Calculated properties

compound & space group & case & expt. & theory & remark & theoretical Eg^dir [eV] \\
\hline
ZrSn₂Se₆ & C2/m & keeping the ZrSn₂S₆ lattice & - & HSE06+D3(BJ) & doubtful & 0.832 \\
CuAu-ordered CuInS₂ & P4̄m2 & - & CuInS2 (chalcopyrite, I-42d): band gap = 1.5 eV & sX-LDA & - & 1.218 \\
CsKAg2Te2 & P-3m1 & - & - & MS-PBEl & - & 0.625 \\
InGa₂BP₄ & R3m & - & - & GW (G0W0 from HSE06) & - & 1.090 \\
RbAu & P6̄m2 & keeping the CsAu lattice & - & HSE06 & - & 2.741 \\
half-Heusler ScAuSn & - & - & - & HSE06 & - & 1.726 \\
PtS & P4₂/mmc & -0.5% strain applied along the [100] axis & PtS (tetragonal, B17, P42/mmc): band gap = 0.64 eV (polycrystal, thermal gap, p-type) & PBEsol & - & 0.498 \\
CsBe₄As₃ & P4/mmm & - & - & HSE06 & - & 1.399 \\
Ag2AuTlTiSe4 & P-42m & - & - & HSE06 & - & 2.449 \\
LaBiO2Se & P21/m & +3% uniaxial strain along [001] & - & DD-r2SCANH & - & 3.674 \\
Sb₂Se₂Te & R3̄m & -2% strain applied along the [0001] axis & - & mTASK & - & 0.668 \\
Cd2SCl2 & P-3m1 & - & - & HSE06+D3(BJ) & - & 3.171 \\
RbBiS₂ & R3m & - & - & HSE06 & - & 2.409 \\
ZrTi₂Ni₃Si₃ & P3m1 & biaxial ε∥ = +3%, (0001) plane & - & PBEsol & - & 0.955 \\
Y₂Ag₂Se₃S & Cm & at a pressure of 2 GPa & - & HSE06 & - & 2.604 \\
C2HgN2S2 & P21/c & - & - & HSE12s & - & 3.760 \\